DFT results

We ran DFT-PBEsol on Ag5CuSn2 [Pmm2] (-2% biaxial strain in the (100) plane) and found that its energy relative to the unstrained cell is 7.556 meV/atom and its mean in-plane stress, positive in tension is -3.363 GPa.
We ran PET-MAD-S 1.6 (machine-learned potential) on ordered Ta0.5Nb0.5Co3 [P-6m2] (+2.4% biaxial strain in the (0001) plane, other dimensions held) and found that its energy relative to the unstrained cell is 21.75 meV/atom and its mean in-plane stress, positive in tension is 11.80 GPa.
When ordered ZnS0.4Se0.6 [I-4m2] (+1.5% biaxial strain in the (100) plane, other dimensions held) is calculated with Stillinger-Weber (force field), the energy relative to the unstrained cell is 5.433 meV/atom and the mean in-plane stress, positive in tension is 2.618 GPa.
We ran MACE-MPA-0 (machine-learned potential) on RuFeNiAl [F-43m] (-0.8% uniaxial strain along [111]) and found that its energy relative to the unstrained cell is 0.759 meV/atom and its uniaxial stress, positive in tension is -2.388 GPa.
We ran MACE-MPA-0+D3(BJ) (machine-learned potential) on KGdSeTe [R3m] (+0.75% biaxial strain in the (0001) plane) and found that its energy relative to the unstrained cell is 0.757 meV/atom and its mean in-plane stress, positive in tension is 0.501 GPa.
When PdZnAl4 [I422] (+2.4% biaxial strain in the (100) plane) is calculated with PET-OMat-S (machine-learned potential), the energy relative to the unstrained cell is 6.405 meV/atom and the mean in-plane stress, positive in tension is 2.520 GPa.
We ran DFT-PBE on a sheet of TiSnF8 (+2% biaxial strain in its plane) and found that its energy relative to the unstrained cell is 7.751 meV/atom and its mean in-plane stress, positive in tension is 1.899 N/m.
We ran PET-OMat-S (machine-learned potential) on HfZrTi2O8 [Pmmm] (-1% biaxial strain in the (001) plane) and found that its energy relative to the unstrained cell is 4.066 meV/atom and its mean in-plane stress, positive in tension is -5.626 GPa.
When t-NbLaO4 (-1% biaxial strain in the (001) plane) is calculated with PET-OMAD-S (machine-learned potential), the energy relative to the unstrained cell is 1.775 meV/atom and the mean in-plane stress, positive in tension is -1.987 GPa.
When LuF3 [P-3m1] (-2.4% uniaxial strain along [0001]) is calculated with SevenNet-0 (machine-learned potential), the energy relative to the unstrained cell is 8.103 meV/atom and the uniaxial stress, positive in tension is -8.174 GPa.
When L10 NiFe (-3% uniaxial strain along [110]) is calculated with PET-OMat-S (machine-learned potential), the energy relative to the unstrained cell is 3.299 meV/atom and the uniaxial stress, positive in tension is -3.053 GPa.
We ran PET-OMAD-S+D3(BJ) (machine-learned potential) on Hg2Cd4SeS5 [P3m1] (+1.5% biaxial strain in the (11-20) plane) and found that its energy relative to the unstrained cell is 2.755 meV/atom and its mean in-plane stress, positive in tension is 1.212 GPa.